First-principles data

PBEsol gives P$_{\mathrm{N}}$ (next to 1 In, 2 Sc and 3 Y) in Y$_3$Sc$_3$In$_2$N$_8$ (P2/m) (1 in every 16 substituted) a substitution energy E$_{sub}$ of 2.4 eV.